{"compound": "ordered AlSe₀.₇₅S₀.₂₅", "space_group": "P3m1", "method": "PBEsol+D3", "computed minimum direct band gap [eV]": 2.077}
{"compound": "LuO₃Y", "space_group": "R3c", "system": "-1.5% uniaxial deformation along [112̄0]", "method": "PBE0", "computed band gap [eV]": 6.80}
{"compound": "HgO₃Pb", "space_group": "R32", "system": "(0001) biaxial strain, ε = -2%", "method": "PET-OMAD-S (machine-learned potential)", "E_strain [meV atom⁻¹]": 6.250, "mean in-plane stress σ_∥ (positive = tensile) [GPa]": -3.468}
{"compound": "PbSiSn₂", "space_group": "R3m", "method": "r²SCAN+rVV10", "N(E) within ~0.2 eV of E_F [states/eV per atom]": 0.087}
{"compound": "elpasolite Cl₆Cs₂LaLi", "space_group": "Fm3̄m", "method": "vdW-DF-C09", "cell volume per atom [A^3/atom]": 29.6}
{"compound": "BrNaPSc", "space_group": "R3m", "method": "MACE-MPA-0 (machine-learned potential)", "cell volume per atom [A^3/atom]": 24.2}
{"compound": "AlGa₅P₅Sb", "space_group": "P3m1", "method": "r2SCAN meta-GGA", "compression modulus [GPa]": 80}
{"compound": "NaYAsBr", "space_group": "R3m", "system": "at 8 GPa", "method": "r2SCAN meta-GGA", "computed band gap [eV]": 1.98}